According to PBEsol on r2SCAN geometries, Cu migration by the vacancy mechanism in IrSi (Pnma) (on Si's site, paired with a vacancy of Si, axes b < a < c) (remark: not checked against measurements; activation energies built on it missed their lab check) has a migration barrier (along [010]) of 0.68 eV, a upper bound on the migration barrier (in all three dimensions) of 1.70 eV and a top of the highest hop in which the guest moves (above the lowest guest-vacancy pair) of 0.36 eV.

At the RPBE level, diffusion of the interstitial C along the coincidence interface of Al3Sc(111) with N-terminated WC-type TaN(0001) (commensurate 1:4 interface supercell, rotated 0°, TaN strained -1.6%/-1.6%) (remark: the same calculation in r2SCAN missed its lab check; an idealized interface) shows a migration barrier (along [10-1]) of 1.16 eV, a migration barrier (along [-12-1]) of 1.16 eV, a migration barrier in the easiest direction minus the bulk's of -0.59 eV and a migration barrier in the easiest direction minus the bulk's, plus the segregation energy of -0.68 eV.